First-principles data

PBE+D3(BJ) predicts that the (11-20) surface of SnAl2 in P6222 (11.2 Å film) (remark: doubtful) has a mean density of states in a window of roughly ±0.2 eV centred on EF of 0.425 states/eV per atom. MACE-MPA-0 (machine-learned potential) gives a neutral Si monovacancy (site 4 of 5) in monoclinic SnSi₅Ge₆ in Cm (36-atom supercell, elemental reference states) an energy of formation of 2.11 eV. r2SCAN meta-GGA predicts that a neutral Zr monovacancy in a sheet of ordered Hf₀.₅Zr₀.₅Se₂ (24-atom supercell, elemental reference states) (remark: doubtful: the cell's symmetry or starting geometry may have kept it from a lower structure) has an energy of formation of 8.15 eV. HSE06 hybrid DFT predicts that trigonal In₂Ga₃AlN₆ in P3m1 has a computed widest band gap in the vicinity of the Fermi level of 1.594 eV and a computed energy gap between occupied and unoccupied states of 1.594 eV.